Computed values

Q: What does r2SCAN + SOC give for MgBiF5 (Immm)?
A: The spin splitting of the valence band is 0.00 meV, the VB spin-splitting coefficient α is 0.00 eV Å, the energy separation of the spin-split conduction bands is 0.00 meV and the conduction band spin splitting parameter α_c is 0.00 eV Å.

Q: What does r2SCAN + SOC give for Mg3Te4O11 (P-1)?
A: The spin splitting of the valence band is 0.00 meV, the VB spin-splitting coefficient α is 0.00 eV Å, the energy separation of the spin-split conduction bands is 0.00 meV and the conduction band spin splitting parameter α_c is 0.00 eV Å.

Q: What does r2SCAN + SOC give for C13H18N2O (P21)?
A: The spin splitting of the valence band is 0.00 meV and the energy separation of the spin-split conduction bands is 0.00 meV.

Task: estimate the r2SCAN + SOC result for BaAl4As2O12 (I4/m).
Answer: spin splitting of the valence band 0.00 meV, VB spin-splitting coefficient α 0.00 eV Å, energy separation of the spin-split conduction bands 0.00 meV and conduction band spin splitting parameter α_c 0.00 eV Å

Task: estimate the r2SCAN + SOC result for K2NaZnB5O10 (C2/c).
Answer: spin splitting of the valence band 0.00 meV, VB spin-splitting coefficient α 0.00 eV Å, energy separation of the spin-split conduction bands 0.00 meV and conduction band spin splitting parameter α_c 0.00 eV Å

Task: estimate the r2SCAN + SOC result for Sc3PdAg3O8 (C2/m).
Answer: spin splitting of the valence band 0.00 meV, VB spin-splitting coefficient α 0.00 eV Å, energy separation of the spin-split conduction bands 0.00 meV and conduction band spin splitting parameter α_c 0.00 eV Å

Task: estimate the r2SCAN + SOC result for TaRbSiS5 (P-1).
Answer: spin splitting of the valence band 0.00 meV, VB spin-splitting coefficient α 0.00 eV Å, energy separation of the spin-split conduction bands 0.00 meV and conduction band spin splitting parameter α_c 0.00 eV Å

Q: What does r2SCAN + SOC give for C12H30N2O7 (R3)?
A: The spin splitting of the valence band is 0.00 meV and the energy separation of the spin-split conduction bands is 0.00 meV.